- Ca3ZnO4 (space group Pm-3m, No. 221): DFT (PBEsol) density 4.077 g/cm³, mean distance to the nearest neighbour 2.334 Å, lattice constant a 4.667 Å, mean distance from Ca to its 6 nearest neighbours 2.334 Å, mean distance from Zn to its 6 nearest neighbours 2.334 Å
- SnPbSSe (space group Cm): r2SCAN meta-GGA density 6.588 g/cm³, mean distance to the nearest neighbour 2.805 Å, lattice constant a 14.42 Å, lattice constant b 4.230 Å, lattice constant c 7.302 Å, β of the conventional cell 98.47 °
- CoB (space group Cmcm): r2SCAN meta-GGA density 7.585 g/cm³, mean distance to the nearest neighbour 1.944 Å, lattice constant a 2.841 Å, lattice constant b 7.134 Å, lattice constant c 3.014 Å, mean distance from the Co site to its 7 nearest neighbours 2.099 Å; vs experiment: CoB (Pnma): density 7.32 g/cm³ (theoretical density)
- CaBiBS4 (space group C2/m): r2SCAN meta-GGA density 3.830 g/cm³, mean distance to the nearest neighbour 2.151 Å, lattice constant a 13.01 Å, lattice constant b 6.179 Å, lattice constant c 8.792 Å, β of the conventional cell 107.7 °
- Ba2NiCuAs2 (space group P-6m2, No. 187): r2SCAN meta-GGA density 6.171 g/cm³, mean distance to the nearest neighbour 2.751 Å, lattice constant a 4.224 Å, lattice constant c 9.521 Å, mean distance from the Cu site to its 3 nearest neighbours 2.439 Å
- PtCuPSe2 (space group Cmc21): r2SCAN meta-GGA density 8.026 g/cm³, mean distance to the nearest neighbour 2.341 Å, lattice constant a 3.805 Å, lattice constant b 16.40 Å, lattice constant c 5.935 Å, mean distance from the Se site to its 4 nearest neighbours 2.427 Å
- NiPtGeO6 (space group Cm, No. 8): r²SCAN+rVV10 density 7.247 g/cm³, mean distance to the nearest neighbour 1.902 Å, lattice constant a 11.99 Å, lattice constant b 2.916 Å, lattice constant c 5.595 Å, β of the conventional cell 98.35 °
- CsTlCu2Br3Cl (space group P1, No. 1): r2SCAN meta-GGA density 4.504 g/cm³, mean distance to the nearest neighbour 2.475 Å, lattice constant a 6.751 Å, lattice constant b 7.048 Å, lattice constant c 7.173 Å, mean distance from Cl to its nearest neighbour 2.125 Å
- Ti5Ir (space group Cmmm, No. 65): r2SCAN meta-GGA density 7.378 g/cm³, mean distance to the nearest neighbour 2.688 Å, lattice constant a 4.495 Å, lattice constant b 13.97 Å, lattice constant c 3.093 Å, mean distance from the Ti site to its first shell of neighbours 2.892 Å
- Be2CdHgS4 (space group I-4, No. 82): r2SCAN meta-GGA density 4.985 g/cm³, mean distance to the nearest neighbour 2.230 Å, lattice constant a 5.476 Å, lattice constant c 10.20 Å, mean distance from the S site to its 2 nearest neighbours 2.125 Å
- Ge3Si5 (space group I-42m, No. 121): r2SCAN meta-GGA density 3.539 g/cm³, mean distance to the nearest neighbour 2.375 Å, lattice constant a 5.519 Å, lattice constant c 11.04 Å, mean distance from the Ge site to its 4 nearest neighbours 2.400 Å
- In2AlGaS4 (space group I-42m): r2SCAN meta-GGA density 4.034 g/cm³, mean distance to the nearest neighbour 2.462 Å, lattice constant a 7.876 Å, lattice constant c 6.033 Å, mean distance from the S site to its 2 nearest neighbours 2.286 Å